First-principles data

Within PBEsol on rescaled r²SCAN geometries, a free-standing 0.84 nm thick (10-10) film of MoP [P-6m2] (6 atomic layers, unlike faces with the top one P-terminated, 300 K, current along [1-210]) (remark: not checked against measurements) is found to have a ballistic conductance per width of 7.95 G₀/nm, a ballistic conductance per cross-sectional area of 0.737 ×10¹⁵ S/m², a ratio to the bulk's ballistic conductance per area of 1.17 and a ratio to the bulk's conductivity (at the same constant relaxation time) of 0.668.
A free-standing (100) slab, 0.75 nm thick, of cubic ruthenium aluminide [Pm-3m, #221] (5-atomic-layer slab, Al termination on both surfaces, 300 K, current ∥ [010]) was studied in PBEsol + non-self-consistent spin-orbit coupling on rescaled r²SCAN geometries (remark: not checked against measurements), where its ballistic conductance per width (Fermi level shifted by -0.2 eV) equals 6.32 G₀/nm, its ballistic conductance per width (Fermi level shifted by -0.1 eV) equals 5.58 G₀/nm, its ballistic conductance per width (Fermi level shifted by +0.1 eV) equals 4.60 G₀/nm and its ballistic conductance per width (Fermi level shifted by +0.2 eV) equals 4.37 G₀/nm.
Within PBEsol on rescaled r²SCAN geometries, a free-standing (0001) slab, 1.71 nm thick, of hexagonal ruthenium [P63/mmc, #194] (at 300 K, for charge transport in the [11-20] direction in a slab of 8 atomic planes) (remark: not checked against measurements) is found to have a ballistic conductance per width of 33.8 G₀/nm, a ballistic conductance per cross-sectional area of 1.54 ×10¹⁵ S/m², a ratio to the bulk's ballistic conductance per area of 1.05 and a ratio to the bulk's conductivity (at the same constant relaxation time) of 0.905.
Within RPBE on rescaled r²SCAN geometries, a free-standing (111) slab, 0.61 nm thick, of cubic cobalt disilicide [Fm-3m, #225] (6 atomic layers, Si termination top and bottom, bulk-truncated d_12(Si–Co) = 0.77 Å, ordered Cl adatoms (8.2 nm⁻²) on the top face only, 300 K, I ∥ [10-1]) (remark: not checked against measurements) is found to have a ballistic conductance per width (Fermi level shifted by -0.2 eV) of 5.23 G₀/nm, a ballistic conductance per width (Fermi level shifted by -0.1 eV) of 4.68 G₀/nm, a ballistic conductance per width (Fermi level shifted by +0.1 eV) of 3.38 G₀/nm and a ballistic conductance per width (Fermi level shifted by +0.2 eV) of 3.18 G₀/nm.
Within PBEsol + non-self-consistent spin-orbit coupling on rescaled r²SCAN geometries, a free-standing (010) slab, 0.54 nm thick, of orthorhombic platinum silicide [Pnma, #62] (at 300 K, for charge transport in the [001] direction in a slab of 3 atomic planes) (remark: not checked against measurements) is found to have a ballistic conductance per width (Fermi level shifted by -0.2 eV) of 2.70 G₀/nm, a ballistic conductance per width (Fermi level shifted by -0.1 eV) of 3.08 G₀/nm, a ballistic conductance per width (Fermi level shifted by +0.1 eV) of 2.88 G₀/nm and a ballistic conductance per width (Fermi level shifted by +0.2 eV) of 3.09 G₀/nm.
A free-standing (100) slab, 1.07 nm thick, of cubic copper [Fm-3m, #225] (6 atomic planes, ordered array of 7.8 O adatoms per nm² on the upper surface, at 300 K, current flow in the [011] direction) was studied in PBEsol on rescaled r²SCAN geometries (remark: not checked against measurements), where its ballistic conductance per width equals 12.5 G₀/nm, its ballistic conductance per cross-sectional area equals 0.904 ×10¹⁵ S/m², its ratio to the bulk's ballistic conductance per area equals 0.764, its ratio to the bulk's conductivity (at the same constant relaxation time) equals 0.599 and its ratio to the clean film's ballistic conductance (along the same crystal direction) equals 0.791.
Within RPBE on rescaled PBEsol geometries, a free-standing (110) slab, 0.69 nm thick, of cubic platinum [Fm-3m, #225] (at 300 K, for charge transport in the [001] direction in a slab of 5 atomic planes) (remark: not checked against measurements) is found to have a ballistic conductance per width of 16.1 G₀/nm, a ballistic conductance per cross-sectional area of 1.77 ×10¹⁵ S/m², a ratio to the bulk's ballistic conductance per area of 0.861 and a ratio to the bulk's conductivity (at the same constant relaxation time) of 0.645.
Within PBEsol + non-self-consistent spin-orbit coupling on rescaled r²SCAN geometries, a free-standing (001) slab, 0.32 nm thick, of orthorhombic rhodium silicide [Pnma, #62] (slab of 4 atomic planes cleaved to leave Si 0.93 Å above the underlying Rh plane on each face, conduction along [010] at 300 K) (remark: not checked against measurements; the relaxation wasn't fully converged; functionals differ widely on its moments) is found to have a ballistic conductance per width of 5.31 G₀/nm, a ballistic conductance per cross-sectional area of 1.30 ×10¹⁵ S/m², a ratio to the bulk's ballistic conductance per area of 3.46 and a ratio to the bulk's conductivity (at the same constant relaxation time) of 2.18.
Within RPBE on rescaled r²SCAN geometries, a free-standing 0.76 nm thick (10-10) film of WC [P-6m2] (6 atomic layers, unlike faces with the top one C-terminated, 300 K, current along [1-210]) (remark: not checked against measurements; a lower magnetic state may have been missed; functionals differ widely on its moments) is found to have a ballistic conductance per width of 11.1 G₀/nm, a ballistic conductance per cross-sectional area of 1.12 ×10¹⁵ S/m², a ratio to the bulk's ballistic conductance per area of 4.09 and a ratio to the bulk's conductivity (at the same constant relaxation time) of 3.63.
A free-standing (111) slab, 1.81 nm thick, of cubic tantalum [Im-3m, #229] (at 300 K, for charge transport in the [10-1] direction in a slab of 19 atomic planes) was studied in r2SCAN (remark: not checked against measurements; magnetic here, unlike the bulk, perhaps spuriously; functionals differ widely on its moments), where its ballistic conductance per width (Fermi level shifted by -0.2 eV) equals 18.6 G₀/nm, its ballistic conductance per width (Fermi level shifted by -0.1 eV) equals 16.0 G₀/nm, its ballistic conductance per width (Fermi level shifted by +0.1 eV) equals 14.7 G₀/nm and its ballistic conductance per width (Fermi level shifted by +0.2 eV) equals 13.6 G₀/nm.
Within RPBE on rescaled r²SCAN geometries, a free-standing 3.11 nm thick (111) film of Ir [Fm-3m] (14 atomic layers, with 7.8 O atoms/nm² adsorbed in an ordered layer on the top face, 300 K, current along [1-21]) (remark: not checked against measurements) is found to have a ballistic conductance per width (Fermi level shifted by -0.2 eV) of 58.6 G₀/nm, a ballistic conductance per width (Fermi level shifted by -0.1 eV) of 58.9 G₀/nm, a ballistic conductance per width (Fermi level shifted by +0.1 eV) of 57.9 G₀/nm and a ballistic conductance per width (Fermi level shifted by +0.2 eV) of 58.2 G₀/nm.
Within RPBE on rescaled r²SCAN geometries, a free-standing 0.19 nm thick (100) film of Mo3Al [Pm-3n] (1 atomic layer, both faces Al/Mo-terminated, 300 K, current along the more conductive in-plane <100> axis) (remark: not checked against measurements; functionals differ widely on its moments; very sensitive to the Fermi level) is found to have a ballistic conductance per width of 4.54 G₀/nm, a ballistic conductance per cross-sectional area of 1.88 ×10¹⁵ S/m², a ratio to the bulk's ballistic conductance per area of 3.33, a ratio to the bulk's conductivity (at the same constant relaxation time) of 6.90 and a share of the ballistic conductance in the better-conducting spin channel of 50 %.
Within r2SCAN, a free-standing 1.18 nm thick (111) film of Al3Sc [Pm-3m] (5 atomic layers, with 3.5 H atoms/nm² adsorbed in an ordered layer on the top face, 300 K, current along [1-21]) (remark: not checked against measurements) is found to have a ballistic conductance per width of 4.76 G₀/nm, a ballistic conductance per cross-sectional area of 0.313 ×10¹⁵ S/m², a ratio to the bulk's ballistic conductance per area of 0.556, a ratio to the bulk's conductivity (at the same constant relaxation time) of 0.289 and a ratio to the clean film's ballistic conductance (along the same crystal direction) of 0.922.
A free-standing (001) slab, 0.78 nm thick, of tetragonal molybdenum disilicide [I4/mmm, #139] (slab of 6 atomic planes cleaved to leave Si 1.29 Å above the underlying Mo plane on each face, conduction along [110] at 300 K) was studied in PBEsol on rescaled r²SCAN geometries (remark: not checked against measurements; very sensitive to the Fermi level), where its ballistic conductance per width (Fermi level shifted by -0.2 eV) equals 8.04 G₀/nm, its ballistic conductance per width (Fermi level shifted by -0.1 eV) equals 5.38 G₀/nm, its ballistic conductance per width (Fermi level shifted by +0.1 eV) equals 6.07 G₀/nm and its ballistic conductance per width (Fermi level shifted by +0.2 eV) equals 6.80 G₀/nm.
A free-standing (0001) slab, 0.72 nm thick, of hexagonal tantalum nitride [P-6m2, #187] (5 atomic planes, Ta termination on each side, ordered O adsorption on the top surface at 6.7 atoms nm⁻², [1-100] transport at 300 K) was studied in PBEsol + non-self-consistent spin-orbit coupling on rescaled r²SCAN geometries (remark: not checked against measurements; a slightly lower magnetic state may exist), where its ballistic conductance per width (Fermi level shifted by -0.2 eV) equals 7.44 G₀/nm, its ballistic conductance per width (Fermi level shifted by -0.1 eV) equals 7.30 G₀/nm, its ballistic conductance per width (Fermi level shifted by +0.1 eV) equals 6.21 G₀/nm and its ballistic conductance per width (Fermi level shifted by +0.2 eV) equals 5.11 G₀/nm.
Within r2SCAN, a free-standing (111) slab, 0.48 nm thick, of cubic niobium [Im-3m, #229] (at 300 K, for charge transport in the [1-21] direction in a slab of 5 atomic planes) (remark: not checked against measurements) is found to have a ballistic conductance per width (Fermi level shifted by -0.2 eV) of 3.97 G₀/nm, a ballistic conductance per width (Fermi level shifted by -0.1 eV) of 3.66 G₀/nm, a ballistic conductance per width (Fermi level shifted by +0.1 eV) of 3.98 G₀/nm and a ballistic conductance per width (Fermi level shifted by +0.2 eV) of 4.45 G₀/nm.